Simulation summary

Formula & Method & Remark & Result \\
\hline
single Cu adatom on Ta(110) with Au in a quarter of its top layer & RPBE & not checked against measurements; the added element's arrangement is assumed & hopping diffusion barrier in the easiest direction 0.527 eV; barrier for exchange with a surface atom 0.716 eV \\
single Mo adatom on a 1-ML pseudomorphic Zn overlayer on Cu(100) & r2SCAN+rVV10 & not checked against measurements; the adatom is metastable, as it's lower once it enters or rearranges the surface; the adatom is partly embedded, or the surface buckles under it; the added element's arrangement is assumed & hopping diffusion barrier in the easiest direction 0.364 eV \\
single Ru_ad on W(110) + 0.5 ML O (2×1 adlayer in 3-fold hollows) & rev-vdW-DF2 & the same calculation in r2SCAN+rVV10 missed its lab check on barriers; the adatom is metastable, as it's lower once it enters or rearranges the surface & hopping diffusion barrier in the easiest direction 1.046 eV; hopping diffusion barrier in the second easiest direction 1.336 eV \\
lone Mo adatom on an Ti-doped Mo(110) surface (1/4 of top-layer sites substituted) & PBEsol & not checked against measurements; the added element's arrangement is assumed & hopping diffusion barrier in the easiest direction 1.136 eV \\
single Ru adatom on a pseudomorphic Pd bilayer on Ru(0001) & r2SCAN+rVV10 & not checked against measurements; the added element's arrangement is assumed & hopping diffusion barrier in the easiest direction 0.085 eV \\